Compound	Symmetry	Method	Remark	Result
Zn3CuRb4F12	I4/mmm, no. 139	r²SCAN shifted to the HSE06 gap	-	direct-transition absorption onset at α = 1 × 10⁴ cm⁻¹ 4.23 eV; computed offset of the absorption onset above the band gap 0.10 eV; direct-transition absorption onset at α = 10 × 10⁴ cm⁻¹ 6.49 eV; direct optical absorption coefficient α at λ = 589 nm 0.00 per μm; limiting efficiency of a 0.5-micrometre-thick solar cell based on the direct absorption spectrum 0.0 %
LaLiS2	P21/c, no. 14	DFT-r2SCAN	-	electron effective mass m* 0.91 m0
AgHgF3	R3c	DFT-r2SCAN	-	me* (∥ ab) 0.37 m0; electron effective mass me* along the c direction 0.54 m0
zeta-Sn3Cu10	P63/m, no. 176	DFT-r2SCAN	-	lightness in the CIE L*a*b* color space 83; color coordinate a* 6; CIELAB b* 5; CIELAB chroma C* 8
CuMg2WO6	P21/c	DFT-r2SCAN	-	splitting between the top valence band and the next same-spin band 0.00 eV
CrTa2B2	P4/mbm, no. 127	DFT-r2SCAN	-	resistivity–mean free path product along the worst axis 34.4 ×10⁻¹⁶ Ω m²
Ti4RhC2S	P-6m2	DFT-r2SCAN	-	lightness in the CIE L*a*b* color space 76; color coordinate a* -4; CIELAB b* 4; CIELAB chroma C* 6
ZnPd5Y6	Cmmm, no. 65	DFT-r2SCAN	-	partial DOS of Y 4d states at EF per eV and Y atom 0.75; partial DOS of Pd 4d states at EF per eV and Pd atom 0.20; partial DOS of Zn 3d states at EF per eV and Zn atom 0.013
C11H14N2O7S	P21, no. 4	r²SCAN+rVV10	-	EFG tensor eigenvalue Vzz for S -2.28 ×10²¹ V/m²; (Vxx − Vyy)/Vzz at the S site 0.23; S quadrupolar coupling constant CQ (absolute value) 3.82 MHz; position of the highest-frequency peak in the sulfur NQR spectrum 1.93 MHz
V2PdTe6	C2/m, no. 12	r²SCAN+rVV10	-	max. atomic-sphere spin moment ms 1.76 Bohr magnetons
TiLaOSe2	C2/m, no. 12	DFT-r2SCAN	-	EFG tensor eigenvalue Vzz for La 10.7 ×10²¹ V/m²; (Vxx − Vyy)/Vzz at the La site 0.14; La quadrupolar coupling constant CQ (absolute value) 53.1 MHz; position of the highest-frequency peak in the lanthanum NQR spectrum 11.3 MHz; EFG tensor eigenvalue Vzz for O 0.50 ×10²¹ V/m²; (Vxx − Vyy)/Vzz at the O site 0.70
SnBe2SiP4	I-4, no. 82	DFT-r2SCAN	-	stiffness coefficient c11 152 GPa; stiffness coefficient c12 56.2 GPa; stiffness coefficient c13 56.5 GPa; stiffness coefficient c33 151 GPa; stiffness coefficient c44 76.7 GPa; stiffness coefficient c66 77.5 GPa
Y2(CN2)3	R-3c	DFT-r2SCAN	-	me* (∥ ab) 2.5 m0; electron effective mass me* along the c direction 1.0 m0
Au2MnMg	Fm-3m, no. 225	DFT-r2SCAN	-	magnetic moment at the Mn site 4.23 Bohr magnetons; magnetic moment at the Au site 0.04 Bohr magnetons
Ag2MnGeS4	Pna21	DFT-r2SCAN	-	dNN(Ge–S) 2.23 Å; dNN(Mn–S) 2.40 Å; dNN(Ag–S) 2.51 Å
ScZr2Co2	P4/mbm	DFT-r2SCAN	-	log-log slope of magnetic moment versus volume 2.21; B 108 GPa
Pb4NaCs3	Cmcm, no. 63	DFT-r2SCAN	-	Cs 5p orbital occupancy per atom 6.0; mean energy of the filled cesium 5p states measured from the valence band edge -10.20 eV; Pb 6s orbital occupancy per atom 1.7; mean energy of the filled lead 6s states measured from the valence band edge -7.75 eV; Pb 6p orbital occupancy per atom 2.9; mean energy of the filled lead 6p states measured from the valence band edge -1.22 eV
Na2HF	R-3m, no. 166	DFT-r2SCAN	-	H 1s orbital occupancy per atom 1.6; mean energy of the filled hydrogen 1s states measured from the valence band edge -0.70 eV; F 2p orbital occupancy per atom 5.8; mean energy of the filled fluorine 2p states measured from the valence band edge -3.76 eV
SrCuRuO6	C2	DFT-r2SCAN	-	elastic shear modulus 30.9 GPa; E-modulus 82.7 GPa; ν 0.34; mass density 4.81 g/cm³; B 81.8 GPa; universal anisotropy index A^U 1.1
CdMgEu	P-62m, no. 189	DFT-r2SCAN	-	plasma energy 3.13 eV; root mean square (RMS) electron velocity on the Fermi surface 3.47 ×10⁵ m/s; ρλ 19.8 ×10⁻¹⁶ Ω m²; minimum plasma frequency 2.71 eV; maximum plasma frequency 3.84 eV; resistivity–mean free path product along the best axis 13.4 ×10⁻¹⁶ Ω m²
usovite-type V2MnCaBa2F14	-	r²SCAN+U	-	E_hull 0.0 meV per atom; mass density 4.41 g/cm³
Pt12Ni6Fe	R-3, no. 148	DFT-r2SCAN	-	mean Bader charge on iron atoms 1.00 e; mean Bader charge on nickel atoms 0.46 e; mean Bader charge on platinum atoms -0.31 e
In2Au7CaSi2	C2/m, no. 12	DFT-r2SCAN	-	lightness in the CIE L*a*b* color space 83; color coordinate a* 1; CIELAB b* 4; CIELAB chroma C* 4
GaCsHP3O10	P2/c, no. 13	DFT-HSE06	-	computed band gap Eg 7.01 eV
CaCo4Si6	I-42m	DFT-r2SCAN	-	average Bader volume of Ca 11.5 Å3; average Bader volume of Co 13.1 Å3; average Bader volume of Si 14.2 Å3
In3Au2Ba	C2/m, no. 12	DFT-r2SCAN	-	mean Bader charge on barium atoms 1.32 e; mean Bader charge on gold atoms -1.08 e; mean Bader charge on indium atoms 0.28 e
RhAlCa2O6	C2/m, no. 12	DFT-r2SCAN	-	magnetic moment per atom 0.20 μ_B/atom
NpCr3Na4S8	R-3m, no. 166	DFT-r2SCAN	-	abs(m_spin) on Cr (SOC) 2.96 Bohr magnetons; abs(m_spin) on Np (SOC) 3.14 Bohr magnetons
W2Mn5SiB2	P4/mbm	DFT-r2SCAN	-	partial DOS of W 5d states at EF per eV and W atom 0.35; partial DOS of Mn 3d states at EF per eV and Mn atom 0.76; partial DOS of Si 3p states at EF per eV and Si atom 0.073; partial DOS of B 2p states at EF per eV and B atom 0.057
Al12Si	Im-3, no. 204	DFT-r2SCAN	metallic, and in good metals electrons carry most of the heat	Pugh's ratio B/G 2.59; longitudinal wave velocity 6.66 km/s; transverse elastic wave velocity vt 3.36 km/s; mean sound velocity vm 3.77 km/s; Debye temp. 440 K; κ_min 1.1 W/(m K)
GaInCoLa2	P4/mmm, no. 123	DFT-r2SCAN	-	plasma energy 3.36 eV; root mean square (RMS) electron velocity on the Fermi surface 4.65 ×10⁵ m/s; ρλ 22.1 ×10⁻¹⁶ Ω m²; minimum plasma frequency 2.80 eV; maximum plasma frequency 3.61 eV; resistivity–mean free path product along the best axis 19.2 ×10⁻¹⁶ Ω m²
C12H16CaCl2N4O4	C2/c, no. 15	DFT-r2SCAN	-	non-SOC r2SCAN band gap 3.92 eV